Compound	Symmetry	Case	Theory	Theoretical band-gap energy [eV]
(101)-oriented PbSnSe2 surface	P4/nmm, tetragonal	8.0 Å slab	rVV10	0.72
ferberite (FeWO4)	P2/c	(001) surface, 9.8 Å film	hybrid DFT (HSE06)	2.19